C7H10N2 in P21/c
functional: HSE
calculated least direct gap: 4.40 eV
calculated band gap with spin-orbit coupling: 4.30 eV

PdPtZn in #6
functional: r²SCAN
interband ε2 (3 eV): 11
interband ε2 (5 eV): 5.7

PdAu6Zn2 in #12
functional: HSE
calculated band gap: 0.0 eV

Ti10VBi5 in #97
functional: r²SCAN
states at Fermi level with spin-orbit coupling: 0.73 per eV per atom

Mg2Pd13 in #2
functional: r²SCAN
field gradient Vzz (Mg): -0.30 ×10²¹ V/m²
field gradient's asymmetry (Mg): 0.53
quadrupole coupling size (Mg): 1.46 MHz
highest NQR line (Mg): 0.416 MHz

ScMgCu4In2 in P4/mmm
functional: r²SCAN
states at the Fermi level: 0.28 per eV per atom

LiZr3In4 in #123
functional: r²SCAN
permittivity at 633 nm (ε1): 3.5
permittivity at 633 nm (ε2): 20

Ca3Pt3Ga8 in #71
functional: r²SCAN
absorption of a small sphere in water (400 to 700 nm): 15 μm²/μm³
absorption of a small sphere in water (700 to 1350 nm): 5.1 μm²/μm³